{"formula": "ZrSn2S2Se4", "sg": "C2/m", "xc": "r²SCAN+rVV10", "remark": "without LO-TO splitting", "highest zone-center phonon [cm-1]": 307}